First-principles data

PBEsol run on Si adatom on Ru(0001) (remark: not checked against measurements) finished: adatom adsorption energy, E_ads = E(slab+atom) − E(slab) − E(atom) = -6.010 eV
one-shot HSE06 on r²SCAN+rVV10 orbitals and geometries run on unsupported 10-cation-layer slab model of the rutile (P42/mnm) TiO2 (001) surface, cell: 2×2, cell area: 84 Å², H2O uptake: 2 per face per cell (remark: not checked against measurements; sensitive to the arrangement of H) finished: IE shift vs. bare film (from bulk E_v, avg. of both faces) = 1.10 eV
ωB97M-V//ωB97X-D3(BJ) run on gas-phase EI fragmentation MoCl6 + e⁻ → [MoCl5]⁺ + Cl + 2e⁻ (remark: not checked against measurements) finished: thermodynamic threshold (T = 0 K) = 10.39 eV
r2SCAN run on a-InGaZnO4 (low density, 5.24 g/cc), O atom (bonded to 2 In and 1 Ga; 2.79 Å from the defect) at an O vacancy holding two H (charge +2; as one H on metal and a hydroxyl; the missing O was bonded to 2 Ga and 2 Zn; nearest metals Ga at 1.8 Å, Ga at 1.9 Å, Zn at 2.6 Å, Zn at 3.4 Å and Zn at 3.6 Å) (remark: such values missed their lab check; a learned potential made the glass; includes a lasting rearrangement of the glass) finished: electric quadrupole coupling constant C_Q of the O-17 nucleus = 4.88 MHz, η (EFG) = 0.67
r²SCAN+rVV10 run on hydroxylated monoclinic HfO2(-111) with 2.3 terminal and 2.3 bridging OH/nm², reaction O-H* + O-HfI3* → (O)2HfI2* + HI (later ligand exchange; following O-H* + HfI4 → O-HfI3* + HI; the grafted Hf is bonded to two O and one OH of the surface), 1.31 nm² supercell finished: transition-state interatomic distance of the H–I bond made in the reaction = 1.68 angstrom, R(O-H) in the transition-state geometry, bond broken = 1.85 angstrom, transition-state interatomic distance of the Hf–I bond broken in the reaction, smaller of two values = 3.21 angstrom, TS bond length of the longer of the two Hf–I bonds that are cleaved = 3.55 angstrom, lower limit of the transition-state imaginary frequency = 257 cm^-1
PBEsol (partly with r²SCAN force constants) + T-matrix and Boltzmann transport run on C (Fd-3m), vanadium at a substitutional site, charge state +1, off-center V, free-carrier scattering neglected, defect concentration 1×10²⁰ cm⁻³ (remark: the same calculation in r2SCAN missed its lab check on dopants that give free carriers; from a small supercell, whose images affect the defect strongly) finished: thermal conductivity (lattice part, 200 K) = 1090 W/m-K, thermal conductivity (lattice part, 400 K) = 459 W/m-K, thermal conductivity (lattice part, 600 K) = 381 W/m-K
ωB97X-D3(BJ) run on gaseous ZnEtBr, name: bromo(ethyl)zinc finished: Hirshfeld charge q(Zn) = 0.49 e, Hirshfeld charge of the ethyl ligand = -0.19 e, Hirshfeld charge q(Br) = -0.30 e
HSE06//r²SCAN+rVV10 run on HBr-covered Ge(100), 3.1 molecules/nm² adsorbed on the clean p(2×2) buckled-dimer reconstruction, reaction HBr(g) → HBr(surface, split or whole), 1.28 nm² supercell (remark: r2SCAN+rVV10 missed its lab check on metals) finished: average reaction energy from zero to this coverage = -1.96 eV, ΔE_r averaged over the coverage interval starting at 1.6 nm⁻² and ending at this coverage = -1.99 eV
B2GP-PLYP-D3(BJ)//ωB97X-D3(BJ) run on gaseous BMe(OtBu), name: (tert-butoxo)(methyl)boron (remark: not checked against measurements) finished: vertical IE = 6.91 eV, ionization energy (adiabatic) = 5.18 eV, adiabatic electron affinity (EA_a) = 0.00 eV, VDE (anion) = 0.30 eV
transition-state theory on r²SCAN-D4//PBE0-D3(BJ) run on gas-phase reaction Si(nPr)Cl3 + HF → SiFCl3 + C3H8 (remark: not checked against measurements; the barrier from the reactants' complex may be much higher) finished: log10 of the rate per molecule in s⁻¹ at a co-reactant partial pressure of 100 Pa and 200 °C = -14.5, log10 of the rate per molecule in s⁻¹ at a co-reactant partial pressure of 100 Pa and 300 °C = -11.5, log10 of the rate per molecule in s⁻¹ at a co-reactant partial pressure of 100 Pa and 400 °C = -9.4
ωB97X-D3(BJ) run on gaseous SiI(NMe2)2, name: bis(dimethylamido)iodosilicon finished: Hirshfeld charge q(Si) = 0.27 e, Hirshfeld charge q(I) = -0.15 e, q_min (Hirshfeld, one NMe2 ligand) = -0.07 e, most positive Hirshfeld (stockholder) charge on a coordinated N(CH₃)₂ group = -0.05 e, Hirshfeld N_α − N_β for the Si atom = 0.59, Hirshfeld N_α − N_β for the I atom = 0.18
scalar-relativistic r²SCAN run on Ni–Lu pair (neutral atoms, isolated), unrestricted formalism, lowest electronic state obtained finished: ⟨S²⟩ at 1.3 Å = 0.88, ⟨S²⟩ at 1.4 Å = 0.76, ⟨S²⟩ at 1.5 Å = 0.76, ⟨S²⟩ at 1.6 Å = 0.77, ⟨S²⟩ at 1.8 Å = 0.77, ⟨S²⟩ at 2 Å = 0.78
HSE06 on r²SCAN geometries run on Si (Fd-3m), 30° Shockley partial dislocation with an La interstitial, Burgers vector 1/6⟨112⟩, line along ⟨110⟩, glide plane (111), core structure: glide set, with its core atoms paired along the line, one defect per 15.4 Å of line (remark: the same calculation in r2SCAN missed its lab check) finished: defect–dislocation binding energy for q = +1, positive for attraction = 3.50 eV
r²SCAN+rVV10//rev-vdW-DF2 run on SiBr3CH3 on Mo(110) (remark: the same calculation in rev-vdW-DF2 missed its lab check) finished: E_ad (negative = bound) = -1.11 eV, E_f (vs. CH4(g), SiH4(g), HBr(g), H2(g)) = -3.46 eV
rev-vdW-DF2 run on elementary step AlH2Br* + * → AlHBr* + H* on Al3Ti(110) with Al termination finished: Al-H separation at the saddle point for the dissociating bond = 2.70 angstrom, ν_imag of the transition state (magnitude, slab frozen) = 490 cm^-1, net QTAIM charge on the adsorbate in the transition state = -1.40 e, zero-point vibrational energy correction to the forward reaction barrier = -0.08 eV
PBEsol run on monoclinic (P21/c) HfO2 with Y on 3.12% of the cation sites and Ta on 3.12% of the cation sites, stress-free, one quasi-random Hf30YTaO64 cell finished: mean strain-clamped static permittivity, electronic plus ionic = 18.5, minimum principal value of the static relative permittivity tensor at fixed strain = 15.1, middle eigenvalue of the static dielectric tensor at fixed strain = 19.1, largest principal static dielectric constant at fixed strain = 21.3
harmonic transition-state theory on optB88-vdW//rev-vdW-DF2 run on reaction Rh(hfac)(CO)* → Rh(hfac)* + CO* on Rh(211), hfac: hexafluoroacetylacetonate (remark: the same calculation in rev-vdW-DF2 missed its lab check on barriers) finished: log10 of the forward rate constant in s⁻¹ at 200 °C = 11.6, log10 of the forward rate constant in s⁻¹ at 300 °C = 11.8, log10 of the forward rate constant in s⁻¹ at 400 °C = 12.0, log10 k_b (s⁻¹ per site, unit coverages) at 300 °C = 11.5
HSE06 on r²SCAN+rVV10 geometries run on free-standing (001) slab of polar orthorhombic (Pca21) ZrO2 with 3 cation layers, polar axis along c, 2 H2O adsorbed on each surface and 1 H⁺ transferred from the positive to the negative surface per 27 Å² cell (remark: not checked against measurements) finished: specific surface energy (mean of both faces, relative to the crystal and free H2O at 0 K) = -0.11 J/m^2, total energy referenced to the bulk monoclinic (P21/c) crystal and isolated H2O molecules at T = 0 K = 3.9 meV per cation, bulk energy of the parent phase with respect to monoclinic P21/c bulk = 62.7 meV per cation
PBEsol run on Yb-doped Pbcn HfO2 (6.25 cat.% Yb) with compensating O vacancies on 1.56% of O sites, fully relaxed, single Hf30Yb2O63 SQS (remark: not checked against measurements) finished: energy above the polar orthorhombic phase (Pca2_1) = 83.5 meV per formula unit
ωB97M-V//ωB97X-D3(BJ) run on gas-phase dissociative ionization e⁻ + TMDSO → CH3SiH(O)CH3 + SiHMe2⁺ + 2 e⁻, parent molecule: 1,1,3,3-tetramethyldisiloxane (remark: not checked against measurements) finished: thermodynamic threshold (T = 0 K) = 12.35 eV
LAK on r²SCAN geometries run on amorphous Ga-Zn oxide (Ga:Zn = 5:1), O atom (bonded to 2 Ga and 1 Zn; 3.07 Å from the defect) at an O vacancy (charge 0; the missing O was bonded to 3 Ga; nearest metals Ga at 1.5 Å, Ga at 1.9 Å, Ga at 2.5 Å, Ga at 3.1 Å and Ga at 3.5 Å) (remark: such values missed their lab check; a learned potential made the glass) finished: electric quadrupole coupling constant C_Q of the O-17 nucleus = 4.82 MHz
harmonic transition-state theory on optB88-vdW//rev-vdW-DF2 run on Mo5Si3(110) surface reaction of H2O* with O* to yield 2 OH* (terminating layer Si) (remark: the same calculation in rev-vdW-DF2 missed its lab check on barriers) finished: base-10 logarithm of the per-site forward rate constant in s⁻¹ at 200 °C and unit coverages = 8.1, base-10 logarithm of the per-site forward rate constant in s⁻¹ at 300 °C and unit coverages = 8.7, base-10 logarithm of the per-site forward rate constant in s⁻¹ at 400 °C and unit coverages = 9.2, log10 k_b (s⁻¹ per site, unit coverages) at 300 °C = 6.2
r²SCAN+rVV10 run on NH2/NH-terminated amorphous Si3N4 (4.3 NH2/nm², 4.3 NH/nm²), reaction [C2H3O2]* + Mo(MeCp)(CO)2(NO) → [C2H3O2]Mo(MeCp)(CO)(NO)* + CO (Mo(MeCp)(CO)2(NO) = dicarbonyl(methylcyclopentadienyl)(nitrosyl)molybdenum) at a full inhibitor layer of acetic acid (bound by AcOH + NH2* → C2H3O2* + NH3; 4.3 per nm²), surface cell area 1.16 nm² (remark: an unconfirmed saddle; one patch of a glass that a learned potential made; the slab has a lower form) finished: Bader atomic charge of the O atom taking part in the reaction, at the transition state = -1.25 e, Bader atomic charge of the Mo atom taking part in the reaction, at the transition state = 1.56 e, Bader atomic charge of the C atom taking part in the reaction, at the transition state = 0.97 e
r²SCAN with HSE06 band edges run on zinc-blende AlAs (F-43m), S on As's site, with the pure elements as reservoirs (remark: not checked against measurements) finished: E_form (E_F at midgap) = -0.56 eV, lowest-formation-energy charge state at midgap = 1 e